Simulation summary

monoclinic CsKLiSb (cesium potassium lithium antimonide) (#11) by r²SCANh (remark: doubtful: it includes the strain energy of another functional's geometry) -> energy of mixing ΔE_mix (reference states: K2LiSb and Cs2LiSb, both in space group Cmcm) -2.968 meV atom⁻¹